Calculated properties

| Formula | Space group | Case | Functional | Remark | Result |
|---|---|---|---|---|---|
| amorphous In-Ga oxide (In:Ga = 2:1) | - | In atom (with a share of the trapped electrons; neighbours O at 2.12, 2.20 and 2.26 Å; nearest metal Ga at 2.88 Å; 1.81 Å from the defect) at an O vacancy (charge 0; the missing O was bonded to 2 In and 2 Ga; nearest metals In at 1.8 Å, Ga at 1.8 Å, In at 2.1 Å, Ga at 2.3 Å and Ga at 3.7 Å) | HSE06 on r²SCAN geometries | such values missed their lab check, which had only other elements; a learned potential made the glass | C_Q(¹¹⁵In) -364 MHz; η (EFG) 0.75 |
| indium zinc oxide (amorphous, 5 In per 1 Zn) | - | O atom (bonded to 2 In and 1 Zn; 2.98 Å from the defect) at interstitial H (charge +1; as a hydroxyl; nearest metals In at 2.5 Å, In at 2.6 Å, In at 2.7 Å, In at 2.8 Å and In at 3.2 Å) | LAK on r²SCAN geometries | such values missed their lab check; a learned potential made the glass | oxygen-17 quadrupolar coupling C_Q 5.90 MHz |
| gallium zinc oxide (amorphous, 1 Ga per 5 Zn) | - | Ga atom (with a share of the trapped electrons; neighbours O at 1.84, 1.86 and 1.95 Å; nearest metal Ga at 2.41 Å; 2.73 Å from the defect) at interstitial H (charge -1; as a hydroxyl; nearest metals Ga at 2.3 Å, Zn at 2.6 Å, Zn at 2.7 Å, Ga at 2.7 Å and Ga at 3.4 Å) | r²SCAN | not checked against measurements; a learned potential made the glass; metals trap two of the electrons, and in HSE06 such forms are almost never as stable as charge +1; without the cell's charged background, about 0.2 eV higher per unit of positive charge; with the core hole its sign may differ | initial-state contribution to the Ga 1s binding energy shift from the average over Ga atoms in the defect-free film -0.29 eV; initial-state Ga 1s core-level binding energy shift relative to the same atom in the defect-free structure -0.04 eV |
| (001)-oriented anatase TiO<sub>2</sub> after surface hydroxylation (4.7 × 10¹⁴ terminal OH groups/cm²) | - | surface Ti atom (bonded to 6 O; 1.5 Å below the adsorbate-free surface's top heavy atom; Ti-O 1.83 to 2.18 Å) beside intact adsorbed ZrCl4, at a coverage of 0.78/nm² | HSE06 ΔSCF on r²SCAN+rVV10 geometries | its lab check passed, but had no case like this; the real surface's full reconstruction is left out; its calibration, in a metal, may not carry over; less sure, as electrons probably drifted into a level that the hole pulls down; less sure for a transition metal in a compound | Ti 2p3/2 binding energy (referenced to the vacuum level of the adsorbate-free surface, calibrated to one measured line) 463.85 eV |
| the reaction CH3CH2I* → CH2CH2I* + H* on Mo(110) precovered with 2.9 (CH3)3CN per nm² | - | 1.75 nm² cell | optB88-vdW//rev-vdW-DF2 | the same calculation in rev-vdW-DF2 missed its lab check on clean surfaces' barriers; the barrier may be too high, as the path starts above the reactants' lowest state; the path may rise further; any barrier to entering the layer is left out; only an estimate, as no saddle converged; further bonds break past the saddle | E<sub>a</sub>,app (from the gas-phase reactant) -0.22 eV |
| polar orthorhombic hafnia | Pca2<sub>1</sub> | point defect W<sub>Hf</sub>, total magnetic moment 3 μB for q = -1 and 2 μB for q = -2 | DD-r²SCAN | one charge is never the lowest (negative U); such values missed their lab check | vertical excitation energy from the defect level to the CBM, initial charge state -2 2.59 eV; vertical luminescence energy for valence-band hole capture, initial defect charge -2 4.28 eV |
| amorphous In-Zn oxide (In:Zn = 2:1) | - | O atom (bonded to 4 Zn; 3.34 Å from the defect) at an O vacancy (charge +2; the missing O was bonded to 3 In and 1 Zn; nearest metals Zn at 2.1 Å, In at 2.4 Å, In at 2.5 Å, In at 3.0 Å and Zn at 3.7 Å) | HSE06 on r²SCAN geometries | such values missed their lab check; a learned potential made the glass; includes a lasting rearrangement of the glass | oxygen-17 quadrupolar coupling C_Q 1.76 MHz |
| ordered Hf<sub>0.5</sub>Zr<sub>0.5</sub>O<sub>2</sub> | Pc | nearest-neighbor C<sub>O</sub>–Sr<sub>Hf</sub> pair, polar orthorhombic phase, Hf and Zr in alternate (001) planes, charge -1, spin 1/2, on the O site with 2 Hf and 1 Zr at a mean 2.11 Å, about C1 symmetry, nucleus: Zr with 7 O at 2.05 to 2.30 Å, 3.55 Å from the atom with the most spin | DD-PBE0 on HSE06 geometries | - | quadrupole interaction constant eQV_zz/h for zirconium-91 -29.1 MHz; ∫(ρ↑ − ρ↓) dV over the atom's Voronoi cell 0.008 electrons |
| polar orthorhombic (Pca21) HfO<sub>2</sub> with La on 6.25% of the cation sites and W on 3.12% of the cation sites | - | no applied stress, random alloy modelled by one Hf<sub>29</sub>La<sub>2</sub>WO<sub>64</sub> SQS, single-domain, axis convention: 1 the longest axis, 3 parallel to P on the fluorite-referenced branch | r²SCAN+rVV10 | - | clamped-ion piezoelectric stress constant e33 0.62 C m⁻²; ion-relaxation contribution to e33 -2.23 C m⁻²; clamped-ion elastic stiffness C33 442 GPa |
| bare β-Si3N4(0001) | - | surface Si atom (bonded to 3 N, and to N of the adsorbate; 0.2 Å below the adsorbate-free surface's top heavy atom; one of 3 alike) beside intact adsorbed Hf(NEtMe)4, coverage 0.67 per nm² | r²SCAN+rVV10 | the surface is metastable, as it has a lower form; partly dissociated, with a bond stretched by over 18% | length of the shortest silicon–nitrogen bond 1.70 Å; longest Si–N bond 1.79 Å; interatomic distance of the Si-N bond (substrate to adsorbate) 1.79 Å |
| hydroxylated monoclinic ZrO<sub>2</sub>(-111) surface (4.5 bridging OH/nm²) | - | C atom (bonded to H, N and 2 C; C-N 1.48 Å, C-C 1.53 to 1.54 Å) of intact adsorbed SiH3(NiPr2), at a coverage of 0.75/nm² | HSE06 ΔSCF on r²SCAN+rVV10 geometries | its lab check passed, but had no case like this; a bond of the surface opens | C 1s binding energy (referenced to the vacuum level of the adsorbate-free surface, calibrated to one measured line) 289.95 eV |
| 3C-SiC | F-43m | Pt on Si's site, 3C polytype, charge +1, spin 1/2, about C1 symmetry, nucleus: C with 4 Si at 1.88 to 1.89 Å, 4.76 Å from the atom with the most spin, mean of 2 alike | HSE | - | smallest-magnitude principal component of the carbon-13 HFC tensor 13.8 MHz; ¹³C hyperfine tensor eigenvalue with the second-largest absolute value 13.8 MHz; largest-magnitude principal component of the carbon-13 HFC tensor 22.4 MHz; core-polarization correction to the ¹³C Fermi-contact hyperfine coupling -2.83 MHz |
| OC(O)CHC(O)O(ads) → OC(O)CC(O)O(ads) + H(ads) on the Pt(111) surface | - | - | RPBE//rev-vdW-DF2 | not checked against measurements | reaction energy at infinite separation of the adsorbed species -0.03 eV |
| a-In–Ga–Zn–O with cation ratio In:Ga:Zn = 1:1:2 | - | O atom (bonded to 2 In and 2 Zn; 3.18 Å from the defect) at an O vacancy holding one H (charge +1; as H on metal; the missing O was bonded to 2 In and 2 Zn; nearest metals Zn at 1.7 Å, In at 2.2 Å, In at 2.5 Å, Zn at 2.7 Å and Ga at 3.2 Å) | r²SCAN | such values missed their lab check; a learned potential made the glass | oxygen-17 quadrupolar coupling C_Q 2.09 MHz; η (EFG) 0.29 |
| unfunctionalized TiN(100) | - | ordered monolayer of the carboxylic acid C8H8O2 (R-COOH → RCOO* + ½ H2, R = benzyl) | r²SCAN+rVV10 on rev-vdW-DF2 geometries | this kind of calculation missed its lab check | SAM packing density with the lowest energy per adsorbate (3.2 vs 3.74 vs 4.48) 3.20 molecules/nm² |
| vitreous As<sub>2</sub>Se<sub>3</sub> | - | one H2O molecule, lowest-energy site in one cell, centered 3.11 Å from the nearest atom of the pristine glass, shortest contact H–Se 2.57 Å | PBE0-D3(BJ) on r²SCAN+rVV10 geometries | not checked against measurements; a learned potential made the glass | E<sub>sol</sub> (vs. free gas, < 0 if bound) -0.60 eV |
| the reaction Cu(hfac)2(g) + 21/8 O2(g) → Cu(s) + 5/2 CF4(g) + 7/4 CO2(g) + 23/4 CO(g) + 2 HF(g) | - | hfac: hexafluoroacetylacetonate | r²SCAN+rVV10//rev-vdW-DF2 | this method missed its lab check, putting depositions too far uphill | electronic contribution to the reaction energy -6.92 eV; Gibbs reaction energy at 200 °C, all gases at 1 bar each -13.67 eV; Gibbs reaction energy at 300 °C, all gases at 1 bar each -14.95 eV; Gibbs reaction energy at 400 °C, all gases at 1 bar each -16.23 eV |
| a-In–Ga–Zn–O with cation ratio In:Ga:Zn = 5:1:3 | - | O atom (bonded to 2 In and 2 Zn; 3.30 Å from the defect) at interstitial H (charge -1; as H on metal; nearest metals Zn at 1.7 Å, In at 1.9 Å, Zn at 2.6 Å, In at 3.2 Å and In at 3.3 Å) | LAK on r²SCAN geometries | such values missed their lab check; a learned potential made the glass; usually not the lowest form at this charge; includes a lasting rearrangement of the glass | oxygen-17 quadrupolar coupling C_Q -1.34 MHz |
| ZrO<sub>2</sub> (Pca2₁) doped with Ce at 12.5% of the cation sublattice | - | (111) film, +2% biaxial strain, Zr<sub>28</sub>Ce<sub>4</sub>O<sub>64</sub> SQS cell, homogeneous polarization switching with polar and spacer layers interchanged | LDA | the same calculation in r2SCAN+rVV10 missed its lab check; real films switch at far lower fields | theoretical intrinsic coercivity from the steepest slope of the polarization-reversal path, forward 5.2 MV/cm; intrinsic coercive field from the maximum slope of the switching path, backward 4.8 MV/cm |
| interstitial H near the interfaces of Hf<sub>0.5</sub>Zr<sub>0.5</sub>O<sub>2</sub> on an interfacial SiO<sub>2</sub> layer on Si(001) | - | 0.7 Å into amorphous SiO<sub>2</sub> from interface 2, the first SiO<sub>2</sub>/Hf<sub>0.5</sub>Zr<sub>0.5</sub>O<sub>2</sub> interface, bonded to 1 O at charge +1 and to 1 Hf at charge -1 | r²SCAN | one site in one model; one charge is only metastable; the H stays a proton, with its electrons on the stack's own atoms; the same calculation in HSE06 missed its lab check | Fermi energy relative to the Si VBM at which charge states +1 and 0 are equally stable 2.21 eV |
| orthorhombic nickel monosilicide (NiSi) | Pnma | structure type MnP, lattice parameters b < a < c, loaded normal to (001) under uniaxial strain conditions, zero lateral strain | r²SCAN | past the first instability in r2SCAN | minimum eigenvalue of the acoustic tensor at 12% tensile strain -7.0 GPa; minimum eigenvalue of the acoustic tensor at 18% tensile strain -54.5 GPa |
| rearranged form of amorphous Al2O3 with F, then modified (O replaced by 2 F: 0.9 per nm²) | - | recoil ejection of AlF from the surface, AlF (bridging ligands included) kicked normal to and out of the surface, 3 Al-O, 1 Al-F and 1 F-Al bonds to the surface, Al lying 3.95 Å below the top atom, 1.11 nm² lateral cell, 0 K | RPBE on r²SCAN geometries | not checked against measurements; a learned potential made the glass | ΔE for removal of neutral AlF to infinity (all atoms frozen) 11.84 eV |
| perovskite-type BaTiO<sub>3</sub> co-doped on the Ti sublattice with 1 Zn and 2 Ta per 8 formula units | - | minimum-energy configuration among those sampled, fully optimized, Cm symmetry, a ≤ b ≤ c in pseudocubic notation | PBEsol on r²SCAN+rVV10 geometries | this method missed its lab check | optical relative permittivity parallel to a 5.58; ε<sub>∞</sub> along b 5.55; optical permittivity ε<sub>∞</sub> along c 5.55 |
| β-Ga2O3 | C2/m | Ca on Ga's site next to a vacancy of Ga, on the Ga site with 4 O neighbours at a mean 1.84 Å and the Ga site with 6 O neighbours at a mean 2.00 Å, net spin 1 μB at charge -1 and 0 μB at charge -2 | r²SCAN + one-dimensional multiphonon theory with HSE06 coupling | one charge is never the lowest (negative U); the carrier changes its orbital on the way; the host also self-traps holes; from an extrapolated curve; near or past the s-wave limit, so it only shows fast capture; such values missed their lab check badly, and real capture can be far faster | direct MPE hole capture cross section at 300 K (initial charge -2) 1.4e-12 cm² |